harmonic transition-state theory on RPBE//rev-vdW-DF2 gives CH3NC(CH3)NCH2* + O* -> CH3NC(CH3)NCH* + OH* on Ru (0001) a log10 of the site-normalized forward rate constant in s⁻¹ at unit coverages, 200 °C of -1.6, a log10 of the site-normalized forward rate constant in s⁻¹ at unit coverages, 300 °C of 1.0, a log10 of the site-normalized forward rate constant in s⁻¹ at unit coverages, 400 °C of 2.9 and a log10 of the reverse reaction rate per site in s⁻¹ at unit coverages and 300 °C of 4.9.
harmonic transition-state theory on RPBE//rev-vdW-DF2 gives the reaction CO2* → CO* + O* on Mo(110) precovered with 10.7 CO per nm² (1.12 nm² cell) (remark: the saddle is mainly another motion than the bond's breaking) a decadic logarithm of the forward rate coefficient in s⁻¹ at 200 °C of -8.3, a decadic logarithm of the forward rate coefficient in s⁻¹ at 300 °C of -5.1, a decadic logarithm of the forward rate coefficient in s⁻¹ at 400 °C of -2.8 and a log10 of the reverse reaction rate per site in s⁻¹ at unit coverages and 300 °C of 0.0.